Crystal; Symmetry; System; Theory; Remark; Substitution energy [eV]
pyrite-type N2Pd; No. 205; S(N), on 1 of 32 sublattice sites; hybrid DFT (HSE06); doubtful: it includes the strain energy of another functional's geometry; -0.46
monoclinic Pt2Se4Te2V; No. 12; I(Te), on 1 of 6 sublattice sites; SevenNet-l3i5 (machine-learned potential); doubtful: it includes the strain energy of another functional's geometry; -0.02
monoclinic GeSi5Sn4; No. 5; Ga(Si) (site 5 of 5), on 1 of 15 sublattice sites; DFT (r2SCAN); -; -0.07
Chevrel-phase Mo3Te4; -; Ta(Mo), on 1 of 12 sublattice sites; optB88-vdW; doubtful: it includes the strain energy of another functional's geometry; -0.04
tetragonal CuSn4Ti; No. 124; Zr(Ti), on 1 of 4 sublattice sites; PET-OMAD-S (machine-learned potential); -; 0.08
tetragonal As7GaIn6; No. 119; Hg(In) (site 1 of 3), on 1 of 12 sublattice sites; DFT (LDA); doubtful: it includes the strain energy of another functional's geometry; 1.10
Mg2NiBr6; C2/m; S substituting for Br (next to 2 Mg and 1 Ni), 1 in 18; hybrid DFT (HSE06); doubtful: it includes the strain energy of another functional's geometry; 2.31
cubic Cu4PdYb; No. 216; Pt(Cu), on 1 of 16 sublattice sites; r²SCAN+rVV10; -; -1.03
rhombohedral Ag3AsO4; No. 161; H(O) (1-fold site), on 1 of 16 sublattice sites; DFT (r2SCAN); -; 2.84
tetragonal C2Y; -; Na(Y), on 1 of 8 sublattice sites; BEEF-vdW; -; 2.37
tetragonal Pd5SiSn; No. 123; Al(Si), on 1 of 4 sublattice sites; hybrid DFT (HSE06); -; 0.24
kesterite-type Cu2GeS4Zn; -; Re(Cu) (site 1 of 2), on 1 of 10 sublattice sites; DFT (LDA); doubtful: it includes the strain energy of another functional's geometry; 3.50
MoSi2-type PdTi2; No. 139; La(Ti), on 1 of 18 sublattice sites; DFT (r2SCAN); -; 1.85
monoclinic O7PbTi3; No. 11; In(Pb), on 1 of 4 sublattice sites; DFT (r2SCAN); -; 0.69
rhombohedral OY3; No. 167; P(O), on 1 of 8 sublattice sites; DFT (r2SCAN); -; 3.44
rhombohedral Hg2SeTe3Zn2; No. 160; P(Se), on 1 of 4 sublattice sites; vdW-DF2; -; 1.15
triclinic Ag3Br2Cl2; No. 2; S(Br), on 1 of 10 sublattice sites; PET-MAD-S 1.6 (machine-learned potential); -; 1.38
orthorhombic Mo3Ta2W3; No. 25; Ti(Mo) (next to 4 Mo, 2 Ta and 2 W), on 1 of 12 sublattice sites; DFT-PBEsol; -; -0.24
hexagonal Al3Rh; No. 194; Si(Al) (3-fold site), on 1 of 24 sublattice sites; hybrid DFT (HSE06); -; 0.97
cubic CGa2V3; No. 213; In(Ga), on 1 of 8 sublattice sites; DFT (r2SCAN); -; 1.40
AgGaTe2; I-42d; Ni substituting for Ag, 1 in 8; DFT (r2SCAN); -; 0.61
HfSe3Te3Zr2; -; As(Te) (site 3 of 3) in a sheet, on 1 of 9 sublattice sites; hybrid DFT (HSE06); doubtful: it includes the strain energy of another functional's geometry; 1.07
TaW7; P-4m2; Nb substituting for Ta, 1 in 4; hybrid DFT (HSE06); doubtful: it includes the strain energy of another functional's geometry; 0.11
CaLaPt4In2; P-6m2; Pd substituting for Pt (next to 3 Ca, 3 In, 1 La and 4 Pt), 1 in 16; r²SCAN+rVV10; -; 0.14
tetragonal AgCdCuSe4Sn; No. 82; Cl(Se), on 1 of 20 sublattice sites; DFT-PBEsol; doubtful; -0.21
SrPdAuSi2; I-4m2; Ge substituting for Si, 1 in 10; PET-OMat-S (machine-learned potential); -; 0.05
orthorhombic Si3Ti2; No. 69; Zr(Ti) (11-fold site), on 1 of 12 sublattice sites; hybrid DFT (HSE06); doubtful: it includes the strain energy of another functional's geometry; -0.53
orthorhombic CuPt; No. 26; Au(Pt) (next to 9 Cu and 3 Pt), on 1 of 12 sublattice sites; r²SCAN+SOC; doubtful: it includes the strain energy of another functional's geometry; 0.16
A15 Mo3Ge; Pm-3n; Ni substituting for Ge, 1 in 8; DFT (r2SCAN); -; 0.49
CaCuPtGe2; I-4m2; Na substituting for Ca, 1 in 5; r²SCAN+D3(BJ)-ATM; -; 1.74
tetragonal Ag2Li2S4Ti; No. 121; vanadium incorporated on the titanium sublattice, on 1 of 4 sublattice sites; DFT (r2SCAN); -; 1.85
La2Cu2O5; P42/m; Hf substituting for La, 1 in 8; DFT (r2SCAN); doubtful; -0.02